formula; space group; system; method; remark; result
In-Ga-Zn oxide (amorphous, 5:1:6 metal atomic ratio); -; "O atom (bonded to 2 In and 2 Zn; 3.29 Å from the defect) at an O vacancy (charge 0; the missing O was bonded to 2 In and 2 Zn; nearest metals In at 1.6 Å, In at 1.9 Å, Zn at 2.3 Å, Zn at 2.7 Å and Zn at 2.9 Å)"; LAK on r2SCAN geometries; "such values missed their lab check; a learned potential made the glass"; ¹⁷O quadrupole coupling constant (C_Q) -1.97 MHz
HZO; Pc; scandium-tungsten pair (Sc_Hf–W_Hf), polar orthorhombic phase, Hf and Zr in alternate (001) planes, charge 0, spin 1/2, about C1 symmetry, nucleus: Zr with 7 O at 2.03 to 2.25 Å, 3.47 Å from the atom with the most spin; r2SCAN on HSE06 geometries; -; local spin population from Voronoi analysis 0.004 electrons
a bilayer of MoSSe (Se-Mo-S from the bottom) on MoSSe (S-Mo-Se from the bottom) in AbA BcB stacking; -; at -2% biaxial strain, sites lettered from the bottom, anions in capitals; rev-vdW-DF2; not checked against measurements; "electrostatic potential of the top vacuum region relative to the bottom one -31.6 mV; rigid-layer shear mode frequency 18.0 1/cm; interlayer breathing mode frequency in the rigid-layer approximation 31.6 1/cm; energy splitting of the two highest occupied bands at K 38 meV; difference in mean electrostatic potential at the atomic sites (upper layer minus lower) -28.4 mV"
(0001) face of beta-Si3N4 carrying 6.0 NH2 sites and 6.0 NH sites per nm²; -; band of the antisymmetric N-H stretch of NH2 bonded to Hf (3 modes per cell) at the reacting site before the step N-H* + N-Hf(NH2)3* → (N)2Hf(NH2)2* + NH3 (earlier: HfCl4 binds at N-H and loses Cl as HCl, then NH3 replaces the grafted group's Cl with NH2, releasing HCl (three times)), A_cell = 1.5 nm²; r2SCAN+rVV10; such values missed their lab check in r2SCAN+rVV10; "minimum harmonic wavenumber among the band's modes 3553 1/cm; ω_harm (highest mode of the band) 3574 1/cm"
wurtzite aluminum nitride; P63mc; antimony atom occupying a nitrogen lattice site (Sb_N), charge +1, spin 1/2, about C3v symmetry, nucleus: N with 4 Al at 1.87 to 1.90 Å, 3.07 Å from the atom with the most spin, mean of 3 alike; r2SCAN on HSE06 geometries; -; "¹⁴N nuclear quadrupole coupling constant 0.40 MHz; local spin population from Voronoi analysis 0.080 electrons"
aluminum fluoride; -; F PKA, α-AlF3, CN = 2 (Al), 176 atoms, 0 K, knock-on ~3° from [-1010], 78° from the closest bond, miss distance 0.2 Å to the F atom 3.4 Å in front, one MD run with 20.6 eV PKA energy; RPBE on r2SCAN geometries; not checked against measurements; stored energy of the relaxed damage 5.56 eV
GeO2 glass; -; reaction Ge-O + CH3OH → Ge-OCH3 + H-O of one molecule with one Ge-O bond, via the lowest-energy TS located among the bonds studied; r2SCAN+rVV10; "barely checked against measurements; a learned potential made the glass; probably about 0.2 eV too low, to judge by coupled cluster on molecules; the attacked bond doesn't fully break"; energy barrier relative to the most stable pre-reaction complex at the bond 0.55 eV
GaN(0001) with every outermost Ga singly capped (NH2:NH3 = 3:1), after adsorptive uptake of 5.7 HCl nm⁻²; -; A = 1.05 nm² per surface cell; r2SCAN+rVV10; "a rebuilt layer, which a real surface needn't reach; the polar slab has an unscreened field"; surface-modification-induced change in vacuum level relative to the electrostatic potential at the slab center 1.26 eV
surface reaction Ru(C2H5)Cl(CO)3(ads) + H(ads) → RuCl(CO)3(ads) + C2H6(ads) on Al/Ru-terminated RuAl(110); -; -; optB88-vdW//rev-vdW-DF2; "this method puts whole depositions too far uphill; a ligand is bound by another atom than usual"; ΔE_rxn (species adsorbed separately) -0.07 eV
initially bare α-Al2O3(0001) with 2.9 × 10¹⁴ O atoms/cm² each replaced by 2 Br; -; A = 1.37 nm² per surface cell; r2SCAN+rVV10; a rebuilt layer, which a real surface needn't reach; "Ev of the slab's upper half relative to E_vac -6.96 eV; vacuum-referenced CBM projected on the upper half of the slab -2.77 eV"
rock-salt PbSe; Fm-3m; interstitial Ag; HSE06; -; nearest-neighbour distance dNN of Ag (neighbour: Se), charge +1 2.69 angstrom
Si2N2O; Cmc21; Al on Si's site next to a vacancy of O, charge -1, C1 symmetry, local vibrational mode: the highest of 2, mostly of atoms other than the defect's Al, in a phonon gap; HSE06 at r2SCAN's lattice; its lab check passed, but had no case like this; harmonic frequency 870 1/cm
slab model of the monoclinic Hf0.5Zr0.5O2 (001) surface (P21/c, free-standing, 6 cation layers); -; Hf and Zr in alternate planes, 2×1 cell, bare, doped with 1 Ce for Hf per 53 Å² cell, dopants in the outermost cation layer at the face with the lower vacuum level before doping; r2SCAN+rVV10; not checked against measurements; "mean effective coordination number (ECoN) of Ce 4.3; average nearest-neighbor bond length of Ce 2.180 angstrom; average Bader charge of Ce 2.35 e; average change in bond vectors far from the dopants 0.00 angstrom"
aqueous [TiO(C4H6O5)(H2O)4]²⁺; -; "distorted octahedral, singlet, ligand bound by 1 carboxyl O, protonated at alcohol O and carboxyl O ×2; ligand, in any protonation state: L-malate"; ωB97M-V/SMD//B3LYP-D4 with no outer waters; -; "IAO charge on Ti 1.45 e; intrinsic atomic orbital charge on the L-malate ligand 0.28 e; mean net charge per inner-sphere water molecule in the intrinsic atomic orbital basis 0.20 e; IAO atomic charge of the oxido ligand -0.54 e; net atomic charge of the most positive H from IAO population analysis 0.456 e"
surface-bound SiH3CH3 on silicon-terminated Mo5Si3(110); -; -; detailed balance with unit sticking on optB88-vdW//rev-vdW-DF2; "the same calculation in rev-vdW-DF2 missed its lab check on binding energies; some starts fell apart, so it may be short-lived"; "log10 of the desorption rate constant in s⁻¹ at 200 °C 4.7; log10 of the desorption rate constant in s⁻¹ at 300 °C 6.8; log10 of the desorption rate constant in s⁻¹ at 400 °C 8.2"
4H-silicon carbide; -; magnesium-magnesium pair (Mg_Si–Mg_Si), hk configuration on the Si sublattice, M = 2 μB (q = 0) and 3 μB (q = -1), metastable geometry in the 0 charge state; r²SCAN; "may be a broken-symmetry spin state; the spin is unsure; such energies were too low in their lab check"; "Eem^vert (e⁻ capture, initial q = 0) 1.99 eV; vertical defect-to-conduction-band transition energy, initial charge -1 2.41 eV; vertical emission energy for radiative capture of a hole by the defect in charge state -1 0.19 eV; vertical optical transition energy for hole ionization at q = 0 0.62 eV"
TiB2; P6/mmm; (10-10) surface, AlB2-type structure, 15.7 Å slab, with a stepped cut in a cell of 3.02 × 6.45 Å, for the Ti atom 2.46 Å below the outermost atom; r²SCAN; r2SCAN probably overstates the clean faces' magnetism; "Bader effective charge Q 1.54 e; minimum Ti-B distance 2.376 angstrom"
Y-doped wurtzite Al0.67Sc0.33N with Y on 16.7% of cation sites; -; (0001) film, εxx = εyy = +2%, single SQS cell (Al24Sc16Y8N48), lowest unconstrained switching pathway found, 48 f.u. switched; HSE06 on r2SCAN+rVV10 geometries; -; theoretical E_gap (at the transition state) 2.95 eV
the reaction AlH2(N(CH3)2)* → AlH(N(CH3)2)* + H* on Al-terminated D023-ZrAl3(110); -; -; harmonic transition-state theory on optB88-vdW//rev-vdW-DF2; the same calculation in rev-vdW-DF2 missed its lab check on barriers; "log10 of the forward rate constant in s⁻¹ at 200 °C 10.8; log10 of the forward rate constant in s⁻¹ at 300 °C 11.3; log10 of the forward rate constant in s⁻¹ at 400 °C 11.7; log10 of the reverse rate coefficient in s⁻¹ per surface site at 300 °C, for unit coverages of the reacting species 12.1; log10 of the reactive sticking coefficient at 300 °C 0.0"
amorphous In-Ga oxide (In:Ga = 2:1); -; "In atom (with a share of the trapped electrons; neighbours O at 2.16, 2.18, 2.18 and 2.21 Å; nearest metal In at 2.83 Å; 2.98 Å from the defect) at interstitial H (charge -1; as a hydroxyl; nearest metals In at 2.8 Å, In at 2.9 Å, Ga at 2.9 Å, In at 3.0 Å and In at 3.1 Å)"; HSE06 ΔSCF on r2SCAN geometries; "not checked against measurements; a learned potential made the glass; metals trap two of the electrons, and in HSE06 such forms are almost never as stable as charge +1; includes a lasting rearrangement of the glass; without the cell's charged background, about 0.2 eV higher per unit of positive charge"; In 3d core-level binding energy shift relative to the In average in the defect-free film -0.19 eV
Si0.5Ge0.5(100), with OH on each dimer's Si and H on its Ge, on alternate sides of the row; -; "O atom (in CO; bonded to C) of reacted CO (inserted into a surface Ge-Si bond), coverage 0.82 per nm²"; PBEsol ΔSCF on r2SCAN+rVV10 geometries; "not checked against measurements; one random arrangement of the alloy; other products may be lower; less sure, as electrons probably drifted into a level that the hole pulls down"; ΔBE(O 1s) vs. O bonded to C in CO(g) -7.33 eV
amorphous GaZnO_x (Ga/Zn = 1/1); -; "Ga atom (bonded to 4 O; 3.81 Å from the defect) at interstitial H (charge +1; as a hydroxyl; nearest metals Ga at 2.4 Å, Zn at 2.5 Å, Ga at 2.6 Å, Zn at 3.1 Å and Zn at 3.1 Å)"; r²SCAN; "such values missed their lab check; a learned potential made the glass; includes a lasting rearrangement of the glass"; "⁷¹Ga C_Q 17.2 MHz; asymmetry parameter of the nuclear quadrupole interaction 0.52"
amorphous InZnO_x (In/Zn = 1/2); -; "O atom (bonded to 2 In and 1 Zn; 3.20 Å from the defect) at an O vacancy (charge 0; the missing O was bonded to 1 In and 3 Zn; nearest metals Zn at 1.7 Å, In at 2.4 Å, Zn at 2.4 Å, Zn at 2.7 Å and Zn at 3.0 Å)"; LAK on r2SCAN geometries; "such values missed their lab check; a learned potential made the glass"; ¹⁷O quadrupole coupling constant (C_Q) 4.54 MHz
reactant-side complex (gas-phase protolysis, ScCl3 + HBr → ScBrCl2 + HCl); -; multiplicity: singlet; ωB97X-D3(BJ); -; "S − ΣS(free reactants) at 298 K, 1 bar -113.7 J/(mol K); total Hirshfeld charge of the reactant 1 fragment -0.31 e"